hydroxylated α-cristobalite SiO2(101) (single silanols, 4.9 OH/nm²), band of the Si-O stretch of OH bonded to Hf and Si (one mode per cell) at the reacting site before the step O-HfCl3* + MeOH → O-HfCl2(OMe)* + HCl (earlier: HfCl4 binds at O-H and loses Cl as HCl), cell covering 1.6 square nanometres; r2SCAN+rVV10 (remark: not checked against measurements; less sure, as it couples to atoms that were held); IIR per cell (E ⊥ surface): 49 km/mol